First-principles data

HfTi2N3 [P-3m1, no. 164], neutral V_Ti center, 24-atom cell by PBEsol → density of states within about 0.4 eV of the Fermi level 0.332 states/eV per atom
B2 SrCd, In_Cd center, 25% In by WC+SOC → density of states within about 0.4 eV of the Fermi level 0.653 states/eV per atom
silver(I,III) oxide (AgO) [P42/mmc, no. 131], S_O center, 1 in 16 by optB88-vdW → density of states within about 0.4 eV of the Fermi level 0.484 states/eV per atom
Si2CGe [P3m1, no. 156] by PBE → density of states within about 0.4 eV of the Fermi level 0.149 states/eV per atom
TaWS2Se2 [P3m1], neutral Se vacancy (next to 3 W), 24-atom cell by PBE → density of states within about 0.4 eV of the Fermi level 0.410 states/eV per atom
Ba2TiNbO6 [P4/mmm, no. 123] by LDA → density of states within about 0.4 eV of the Fermi level 0.213 states/eV per atom
Ca3VCAs2 [P-6m2, no. 187] by r2SCAN → density of states within about 0.4 eV of the Fermi level 0.517 states/eV per atom, spin polarisation near the Fermi level 28.81 %, largest spin moment on one atom 1.789 μB
GaAlNP [Pmm2] by PBE (remark: doubtful) → density of states within about 0.4 eV of the Fermi level 0.052 states/eV per atom
Ti2SiGe [P-6m2, no. 187], neutral V_Ge center, 36-atom cell by PBEsol → density of states within about 0.4 eV of the Fermi level 0.679 states/eV per atom
In2GaTe2Se [P3m1, no. 156] by PBEsol → density of states within about 0.4 eV of the Fermi level 0.412 states/eV per atom
ZrHfGe2Si2 [C2, no. 5] by PBEsol → density of states within about 0.4 eV of the Fermi level 0.328 states/eV per atom
Sn3Si7 [I-4m2], Al substituting for Sn (next to 4 Sn), 16.7% Al by LDA → density of states within about 0.4 eV of the Fermi level 0.133 states/eV per atom
Nb3Te4 [P63/m] by r2SCAN → density of states within about 0.4 eV of the Fermi level 0.373 states/eV per atom
InAl3C3 [P-6m2, no. 187], Sn_In center, 1 in 4 by PBEsol → density of states within about 0.4 eV of the Fermi level 0.275 states/eV per atom
HfZrMn4 [P63mc] by PBE → density of states within about 0.4 eV of the Fermi level 1.228 states/eV per atom, spin polarisation near the Fermi level 15.45 %, largest spin moment on one atom 0.976 μB
NbSSe [P-6m2], Bi substituting for Se, 1 in 8 by PBE+D3(BJ) → density of states within about 0.4 eV of the Fermi level 0.621 states/eV per atom
SnSi5C4Ge2 [P3m1], Al substituting for Si (site 4 of 5), 1 in 15 by GFN1-xTB (tight binding) → density of states within about 0.4 eV of the Fermi level 0.113 states/eV per atom
indium bismuthide (InBi) [P4/nmm, no. 129], Sn_Bi center, 25% Sn by PBE+SOC → density of states within about 0.4 eV of the Fermi level 0.449 states/eV per atom
Hf2Zr2CN3 [R-3m], O substituting for N (next to 3 Hf and 3 Zr), 1 in 12 by PBE → density of states within about 0.4 eV of the Fermi level 0.284 states/eV per atom
Cu3Au-type PtCu3 by r2SCAN → density of states within about 0.4 eV of the Fermi level 0.381 states/eV per atom
TiSn3S4Te4 [R3m, no. 160] by r2SCAN → density of states within about 0.4 eV of the Fermi level 0.341 states/eV per atom
TiPt2S2Se4 [P3m1, no. 156], As_Se center (site 4 of 4), 25% As by optB88-vdW → density of states within about 0.4 eV of the Fermi level 0.450 states/eV per atom
RuNiAl3 [I4mm, no. 107], neutral V_Al center (next to 2 Al, 4 Ni and 4 Ru), 25-atom cell by PBE → density of states within about 0.4 eV of the Fermi level 0.379 states/eV per atom
B2 AlRu [Pm-3m, no. 221] by PBEsol → density of states within about 0.4 eV of the Fermi level 0.730 states/eV per atom